Computed values

1. KNaNb₂O₆ in R3m: HSE06 hybrid DFT (remark: doubtful: it includes the strain energy of another functional's geometry) enthalpy of mixing ΔH_mix from the R3m end members KNbO₃ and NaNbO₃ 3.464 meV atom⁻¹